We ran HSE06 hybrid DFT on Al interstitial within a freestanding 2H-WS₂ monolayer (remark: the same atoms are lower as another defect; not checked against measurements) and found that its binding energy of the free neutral atom to the sheet (positive if bound) is -1.95 eV.